Computed values

We ran r2SCAN+U and HSE06 on Ca2AlVO5 in Cm, #8 and found that its C11 is 258 GPa, its C12 is 84.5 GPa, its C13 is 107 GPa, its C22 is 235 GPa, its C23 is 89.6 GPa and its C33 is 252 GPa.